When the reaction MoO2(acac)2* → MoO2(acac)* + acac* on Mo(110) precovered with 14.3 Zn per nm² (1.75 nm² cell, acac: acetylacetonate) is calculated with RPBE//rev-vdW-DF2 (remark: DFT didn't follow the whole path; it binds differently on the clean surface), the transition-state destabilization relative to the clean surface, both energies referenced to the gas (positive = less stable) is 3.87 eV.

We ran HSE06 + one-dimensional multiphonon theory on Al-site C in corundum (Al2O3) (spin magnetic moments of 1 and 0 μB in charge states +2 and +1, respectively) (remark: from an extrapolated curve; such values missed their lab check badly, and real capture can be far faster) and found that its direct MPE hole capture cross section at 300 K (initial charge +1) is 4.2e-19 cm², its direct MPE hole capture cross section at 150 K (initial charge +1) is 4.7e-20 cm², its direct MPE hole capture cross section at 450 K (initial charge +1) is 1.3e-18 cm², its hole trapping coefficient at 300 K via direct multiphonon emission, trap charge state +1 prior to capture is 3.3e-12 cm³/s and its thermal activation energy of σp near 300 K, hole capture by the defect in charge state +1 is 0.08 eV.

When a single Pb adatom on monolayer MoTe2 is calculated with transition-state theory on r2SCAN+rVV10 (remark: this method missed its lab check on barriers; the prefactor is assumed, and may be tenfold off; only a scale, as the barrier is under 3 kT), the surface-diffusion hop rate per path, lowest-barrier direction, 250 °C is 7e+11 s⁻¹ and the surface-diffusion hop rate per path, lowest-barrier direction, 400 °C is 1.7e+12 s⁻¹.

We ran DFT-PBEsol on O solute atom at the [001] symmetric tilt Σ5 (210) grain boundary in face-centred cubic Al (A = 0.89 nm² per solute) (remark: only its sign in r2SCAN was checked against measurements) and found that its Rice-Wang change in work of separation per solute atom, solute at its most stable site on either fracture surface (negative if embrittling) is -0.32 eV.

We ran HISS on the H–Y complex (H_i–Y_Hf) in m-HfO2 (net magnetization 1 μB (q = -1), 0 μB (q = -2), metastable geometry for q = -2) (remark: one charge is never the lowest (negative U); a lower electronic state was found; the pair isn't bound at some charges; such values missed their lab check) and found that its Franck-Condon photoionization energy for electron release from charge -2 is 0.93 eV.

We ran HSE06 on r2SCAN geometries on an O atom (bonded to 2 In and 1 Ga; 3.30 Å from the defect) at an O vacancy (charge +2; the missing O was bonded to 1 In and 2 Ga; nearest metals Ga at 1.8 Å, In at 1.9 Å, Ga at 2.9 Å, Ga at 3.2 Å and In at 3.7 Å) in amorphous ternary oxide containing indium and gallium in a mole ratio of 1 to 1 (remark: such values missed their lab check; a learned potential made the glass) and found that its ¹⁷O NMR quadrupolar coupling parameter C_Q is 6.05 MHz.

When tetragonal (P4mm) BaTiO3(001) sandwiched between short-circuited Cr(001) electrodes (17 cation planes thick, ending in BaO, bcc Cr strained to fit the film, started as one domain, polarity named as it started, planes counted from the interface that the polarization points away from) is calculated with r2SCAN+rVV10 (remark: not checked against measurements; the film split into two opposed domains, so its polarization and field are only means), the out-of-plane polar displacement of cations relative to anions in cation layer 1 is 0.57 Å, the out-of-plane polar displacement of cations relative to anions in cation layer 2 is 0.25 Å, the out-of-plane polar displacement of cations relative to anions in cation layer 3 is 0.19 Å, the out-of-plane polar displacement of cations relative to anions in cation layer 4 is 0.18 Å, the out-of-plane polar displacement of cations relative to anions in cation layer 5 is 0.13 Å and the out-of-plane polar displacement of cations relative to anions in cation layer 6 is 0.14 Å.

When an interstitial Sn atom in organosilicate glass (SiCOH) with CH3:Si = 1:1 (defect charge 0, energetically preferred site of each cell, arithmetic mean over cells) is calculated with HSE06 on r2SCAN geometries (remark: not checked against measurements; the glass is a bond-switching model), the solution energy relative to a free Sn atom is -0.66 eV.

When a cluster of 4 Co atoms on the clean rutile TiO2(110) surface (lowest-lying isomer found, unreacted with the support) is calculated with rev-vdW-DF2 (remark: the same calculation in r2SCAN+rVV10 missed its lab check; an atom lies within the surface; includes the cost of raising sunken adatoms to the surface; includes a change of depth between the clusters; another search's cluster is lower in this method; depends on the slab's thickness), the binding energy of one atom to the rest of the adsorbed cluster, relative to an isolated adatom (positive if bound) is 0.76 eV.

When polar o-HfO2 co-doped with cation-site Sc (3.12%) and anion-site H (1.56%) (zero stress, single Hf31ScO63H SQS cell, homogeneous polarization switching with polar and spacer layers interchanged) is calculated with DFT (LDA) (remark: the same calculation in r2SCAN+rVV10 missed its lab check; another path to the same state is lower; real films switch at far lower fields), the intrinsic switching field from the maximum slope of the energy path, forward is 23.3 MV/cm and the intrinsic Ec from the steepest slope of the path (backward) is 21.9 MV/cm.

When an H atom (neighbours Zn at 1.72 Å (which has 3 O), Zn at 1.75 Å (3 O); nearest O at 2.71 and 2.80 Å) at an O vacancy holding two H (charge 0; as two H on metals; the missing O was bonded to 1 Ga and 3 Zn; nearest metals Zn at 1.7 Å, Zn at 2.0 Å, Ga at 2.3 Å, Zn at 2.9 Å and Ga at 3.2 Å) in amorphous phase of In-Ga-Zn-O with 1:3:2 cation stoichiometry is calculated with DFT (r2SCAN) (remark: such values missed their lab check, which had only other elements; a learned potential made the glass), the electric quadrupole coupling constant C_Q of the ²H nucleus is -0.038 MHz and the EFG tensor asymmetry is 0.88.

When a regular Si-O bond near the interface of SiO2-covered Si0.75Ge0.25(001) strained to the Si lattice constant (0.8 Å into the amorphous SiO2 from interface 1, total charge 0, reaction: Si-O + H2O → Si-OH + H-O) is calculated with RPBE (remark: one path at one site in one model; the bonds that change differ from those named; not checked against measurements), the energy of the initial state with respect to the neutral site plus free H2O is 0.49 eV, the saddle-point energy relative to the neutral site and H2O at infinite separation is 2.45 eV and the final-state energy on the reaction path, measured from the unreacted neutral site and isolated H2O is 1.98 eV.

When the O–Hf complex (O_N–Hf_Al) in 2H-AlN (charge +1, spin 1/2, about C1 symmetry, nucleus: N with 4 Al at 1.88 to 1.90 Å, 3.61 Å from the atom with the most spin) is calculated with hybrid DFT (HSE06), the isotropic hyperfine parameter A_iso of ¹⁴N is 25.2 MHz, the dipolar hyperfine coupling T of ¹⁴N (A∥ = A_iso + 2T) is 2.06 MHz, the spin-up minus spin-down electron count in the atom's Voronoi cell is 0.057 electrons, the l = 0 projected spin population in the atom's PAW sphere is 0.008 electrons and the site-projected net spin of p character (PAW sphere) is 0.025 electrons.

We ran DFT (r2SCAN) on an O atom (of a hydroxyl; neighbours In at 2.21 Å (which has 5 O), In at 2.22 Å (4 O); H at 0.987 Å; 0.99 Å from the defect) at interstitial H (charge -1; as a hydroxyl; nearest metals In at 2.5 Å, In at 2.6 Å, In at 2.8 Å, In at 3.0 Å and In at 3.3 Å) in amorphous ternary oxide containing indium and gallium in a mole ratio of 3 to 1 (remark: such values missed their lab check; a learned potential made the glass; it may ionize in a larger cell; metals trap two of the electrons, and in HSE06 such forms are almost never as stable as charge +1) and found that its ¹⁷O NMR quadrupolar coupling parameter C_Q is -4.51 MHz and its EFG tensor asymmetry is 0.72.

When the reaction Ir(C2H4)2(acac)(g) + 7 O3(g) → Ir(s) + 9 CO(g) + 15/2 H2(g) + 7 O2(g) (acac: acetylacetonate) is calculated with CCSD(T) with measured sublimation enthalpies, the heat of reaction at 298 K (ΔH) is -18.77 eV.

We ran r2SCAN+rVV10 on the reaction Si-CH3 + CH3OH → Si-OCH3 + CH4 of one molecule with one Si-CH3 bond in Si30C10O55H30 supercell representing OSG (SiCOH) with 1 terminal methyl per 3 Si (in the TS for one 1.84 Å bond picked for low TS energy, with 3 O and 1 C on the attacked Si and 3 H and 1 Si on the leaving C, whose other bonds make 110°, 111° and 112° with the reacting bond) (remark: the glass is a bond-switching model) and found that its attacked-Si Bader charge is 3.19 e, its q_Bader(leaving C) is -0.55 e, its partial charge (Bader) on the molecule's O is -1.32 e and its Bader charge q(H) of the transferred atom is 0.57 e.

We ran PBEsol + harmonic transition-state theory on rescaled r2SCAN geometries and vibrations on N interstitial migration in TiSi2 (Cmcm, orthorhombic) ([010] direction, where diffusivity is lowest) (remark: not checked against measurements; an unconverged hop may be higher) and found that its log10 of the diffusion coefficient in m²/s at 100 °C is -25.7, its log10 of the diffusion coefficient in m²/s at 400 °C is -16.8, its log10 of the diffusion coefficient in m²/s at 800 °C is -12.7, its diffusion Ea (local Arrhenius slope, 400 °C) is 1.48 eV and its log10 D0 (D0 in m²/s, T = 400 °C) is -5.7.

We ran HSE06 on r2SCAN geometries on InGaZnO4 (R3m) with Br on 6.25% of the O sites (3.1×10²¹ cm⁻³) (crystal with Ga and Zn in separate layers, periodic array of neutral dopants, site beside 1 Ga and 3 Zn, at the undoped r2SCAN lattice, site symmetry 3m, no spin-orbit coupling) (remark: this method missed its lab check; the structure may be peculiar to so small a cell) and found that its Burstein–Moss shift ΔEBM (undoped host, rigid bands, same electron concentration) is 2.012 eV, its m*_opt (undoped host, rigid bands, same electron concentration) is 0.637 m_e and its unscreened intraband plasma energy ħω_p of the dopant-free host with the Fermi level rigidly shifted to the same electron density is 2.58 eV.

When the recoil ejection of Cl from the surface of initially bare NiAl(110), then modified (added Cl: 8.7 per nm²) (kick along the outward normal to the Cl atom, which has 1 Cl-Ni and 2 Cl-Al bonds to the surface and is outermost, 0.92 nm² cell at 0 K) is calculated with RPBE on r2SCAN geometries (remark: not checked against measurements), the energy cost of removing a neutral chlorine atom with all atomic positions fixed is 3.03 eV.

When the etch step (*Si)2SiCl2 + H(g) → (*Si)SiHCl2 + *Si• (H• breaking the Si-Si back bond; once the site has reacted with 1 Cl2) on Si(111), with one Cl on each top Si atom (1.15 nm² cell) is calculated with HSE06-D3(BJ)//r2SCAN+rVV10 with a ωB97M-V cluster correction (remark: not checked against measurements; an adsorbed atom starts beneath the surface; includes the strain of a crowded layer), the initial-state adsorption energy E_ads (negative values indicate binding) is 0.02 eV.

We ran hybrid DFT (HSE06) on a near-interfacial N-centered dangling bond (back-bond atoms: 2 Si) in a nitrided-SiO2-on-Si(110) structure (0.3 Å into the amorphous SiO2 from interface 2, total charge 0, reaction: N-H → bare N + H on a nearby anion) (remark: one path at one site in one model; the end is hardly a minimum; not checked against measurements) and found that its ETS − EFS is 0.03 eV and its reaction energy (negative = exothermic) is 2.29 eV.

When (Ca, Ti) co-doped layered hexagonal AlN with 16.7% Ca and 16.7% Ti on the cation sites, layers held flat (epitaxially strained to the (0001) plane of the wurtzite phase at +1% biaxial strain, single Al32Ca8Ti8N48 SQS) is calculated with HSE06 on r2SCAN+rVV10 geometries (remark: not checked against measurements), the top of the valence band relative to that in the wurtzite film after aligning at the anion sites is 0.49 eV and the CBM relative to the wurtzite film's CBM (anion-aligned) is -0.50 eV.

We ran ωB97M-V/SMD//B3LYP-D4 on TS2 (TaO(OH)2-OTaO(OH)2 + HF, Ta–O cleavage, Ta2O5 cluster model, aq.) (6 further explicit waters, etchant at 1 mol/L, a path on which the metal first binds the new group; at this point: H transfer) and found that its Ta(central)–O(leaving) Wiberg index is 0.65, its net atomic charge of the tantalum centre from intrinsic atomic orbitals is 2.04 e and its net atomic charge of the leaving O from IAO population analysis is -0.84 e.

When the Cl–Be complex (Cl_O–Be_Ga) in monoclinic Ga2O3 (charge +1, spin 1/2, on the Ga site with 4 O at a mean 1.84 Å and the O site with 3 Ga at a mean 1.91 Å, about C1 symmetry, nucleus: O with 3 Ga at 1.88 to 2.03 Å, 2.31 Å from the atom with the most spin) is calculated with r2SCAN on HSE06 geometries, the ¹⁷O quadrupole coupling constant is -1.14 MHz and the spin-up minus spin-down electron count in the atom's Voronoi cell is 0.332 electrons.